BLYP run on MgSr [Pm-3m] finished: formation energy from the elements = -0.15 eV/atom
HSE06+D3 run on PtS4Zr [P2/c] finished: average volume per atom = 21.5 Å³ per atom
DFT (PBEsol) run on Mo5Nb3 [P4/mmm] finished: N(E) within ~0.2 eV of EF = 0.490 states/eV per atom
r2SCAN meta-GGA run on B4Mn2Ta [Immm] finished: N(E) within ~0.2 eV of EF = 0.252 states/eV per atom, spin polarization near the Fermi level = -31.12 %, maximum site-projected spin moment = 2.314 Bohr magnetons
HSE06 hybrid DFT run on BaFLaS2 [P4/nmm] finished: average volume per atom = 26.0 Å³ per atom
HSE06 hybrid DFT run on ordered Hf1.5Zr0.5O [C2/m] finished: theoretical energy gap = 0.00 eV
rev-vdW-DF2 run on FePtSe [P-3m1], lattice parameters set to FeNiSe values finished: N(E) within ~0.2 eV of EF = 0.871 states/eV per atom, spin polarization near the Fermi level = -1.51 %, maximum site-projected spin moment = 1.412 Bohr magnetons
r2SCAN meta-GGA run on Sc6O6SeS2 [P-31m] finished: conduction-band effective mass = 0.80 mₑ
r2SCAN meta-GGA run on C2HfN5Nb6 [Imm2], under an applied pressure of 4 GPa finished: N(E) within ~0.4 eV of EF = 0.397 states/eV per atom
PET-OMat-S (machine-learned potential) run on CuMo8 [I4/mmm] finished: formation energy from the elements = 0.13 eV/atom
HSE12s run on GaPdPt2Sc4 [R-3m] finished: N(E) within ~0.2 eV of EF = 0.473 states/eV per atom
rVV10 run on CS2 [C2/c] finished: incompressibility = 8 GPa